Calculated properties

Q: What does LDA give for anatase-phase TiO2 in which 3 P and 1 Li replace Ti atoms in a cell of 16 formula units (lowest-energy config. found, stress = 0, SG P1, ideal anatase axes, a ≤ b, single domain, const. strain, T = 0 K) (remark: the same calculation in r2SCAN+rVV10 missed its lab check)?
A: The average static permittivity ⟨ε_s⟩ is 25.9, the static dielectric constant along a is 28.5, the static dielectric constant along b is 30.5 and the static k value in the c direction is 18.7.

Q: What does r²SCAN+rVV10 give for lutetium-doped HfO2, monoclinic P21/c polymorph, 6.25% cation-site substitution, 1.56% of O sites vacant as compensation (coherent with the (001) plane of the polar phase at +2% biaxial strain, in its own most stable orientation, one SQS supercell (Hf30Lu2O63)) (remark: not checked against measurements)?
A: The mean strain-clamped static permittivity, electronic plus ionic is 16.9, the out-of-plane static dielectric constant at constant strain, long and twofold axes lying in the film plane is 19.1, the mean optical dielectric constant is 4.51, the lowest eigenvalue of the clamped static dielectric tensor is 14.4, the intermediate principal static dielectric constant at constant strain is 17.3 and the largest principal low-frequency dielectric constant, clamped (fixed strain) is 19.2.

Q: What does HSE06 give for scandium-doped Hf0.75Zr0.25O2, monoclinic P21/c polymorph, 12.5% cation-site substitution, 3.12% of O sites vacant as compensation (zero external stress, random alloy modelled by one Hf21Zr7Sc4O62 SQS)?
A: The mean strain-clamped static permittivity, electronic plus ionic is 17.1, the lowest eigenvalue of the clamped static dielectric tensor is 14.9, the intermediate principal static dielectric constant at constant strain is 17.8 and the largest principal low-frequency dielectric constant, clamped (fixed strain) is 18.6.

Task: estimate the r²SCAN+rVV10 result for monoclinic Hf0.5Zr0.5O2, space group P21/c, with Ca on 6.25% and Ta on 12.5% of cation sites (zero external stress, random alloy modelled by one Hf13Zr13Ta4Ca2O64 SQS).
Answer: mean strain-clamped static permittivity, electronic plus ionic 19.2, lowest eigenvalue of the clamped static dielectric tensor 15.5, intermediate principal static dielectric constant at constant strain 20.1 and largest principal low-frequency dielectric constant, clamped (fixed strain) 21.9